crystal  space group  functional  zz component of the Mg electric-field-gradient tensor in its principal axis system [×10²¹ V/m²]  asymmetry parameter η of the Mg EFG tensor  absolute value of eQV_zz/h at the magnesium nucleus [MHz]  highest Mg NQR frequency [MHz]
Ag5Au5Mg  P-1  DFT (r2SCAN)  0.82  0.74  3.93  1.08